According to r2SCAN meta-GGA, InAlO3 (Pnma, No. 62) has a magnetic moment of 0.00 μB per atom.
According to r2SCAN meta-GGA, RhCd2Pb (Fm-3m) has a magnetic moment of 0.00 μB per atom.
According to r2SCAN+rVV10, tetragonal Mo5Si3 has a magnetic moment of 0.00 μB per atom.
According to r2SCAN meta-GGA, NaAg2Zn3 (P6/mmm) has a magnetic moment of 0.00 μB per atom.
According to r2SCANh, corundum-type In2O3 has a magnetic moment of 0.00 μB per atom.
According to r2SCAN meta-GGA, Zr4Al5 (I4/mmm) has a magnetic moment of 0.00 μB per atom.
At the HSE06 hybrid DFT level, Mg3CdO4 (Cm) shows a magnetic moment of 0.00 μB per atom.
At the r2SCAN meta-GGA level, Li2PbMgO4 (Pmn21) shows a magnetic moment of 0.00 μB per atom.
At the r2SCAN meta-GGA level, Al2Hf5N3 (R-3m) shows a magnetic moment of 0.00 μB per atom.
According to r2SCAN meta-GGA, La7Rh5 (Cm, No. 8) has a magnetic moment of 0.00 μB per atom.
At the r2SCANh level, GeMoO4 (I41md, No. 109) (remark: the magnetic order is undecided) shows a magnetic moment of 0.33 μB per atom.
According to HSE06 hybrid DFT, Cd2ZnS3 (Cmc21, No. 36) has a magnetic moment of 0.00 μB per atom.
According to rev-vdW-DF2, LaGeSb (Cmcm, No. 63) has a magnetic moment of 0.00 μB per atom.
At the r2SCAN meta-GGA level, Al4CON2 (Pmn21, No. 31) shows a magnetic moment of 0.00 μB per atom.
At the r2SCAN+rVV10 level, RbHg2Br5 (P21/m, No. 11) shows a magnetic moment of 0.00 μB per atom.
According to r2SCAN meta-GGA, pyrochlore Lu2Ru2O7 (remark: the magnetic order is undecided) has a magnetic moment of 0.00 μB per atom.
At the rev-vdW-DF2 level, CaGaGe (P63/mmc) shows a magnetic moment of 0.00 μB per atom.
At the HSE06+D3 level, InS (R3m) shows a magnetic moment of 0.00 μB per atom.
At the HSE06 hybrid DFT level, ordered Ga0.5Al0.5Sb (R3m, No. 160) shows a magnetic moment of 0.00 μB per atom.
According to r2SCAN+D4, Bi4GeS4 (P-3m1, No. 164) has a magnetic moment of 0.00 μB per atom.
Measurements on BiFeO3 (perovskite) find a saturation moment per atom of 0.01 μB (in a saturating field, 5 K, weak ferromagnetism of canted antiferromagnet, epitaxial film, SQUID magnetometry). According to HSE06 hybrid DFT, α-BiFeO3 has a magnetic moment of 0.00 μB per atom.
According to r2SCAN meta-GGA, BaReN3 (C2/c) has a magnetic moment of 0.00 μB per atom.
According to r2SCAN meta-GGA, Fe8Al (I4/mmm) has a magnetic moment of 2.29 μB per atom.
At the r2SCAN meta-GGA level, MgV4S8 (F-43m, No. 216) shows a magnetic moment of 0.46 μB per atom.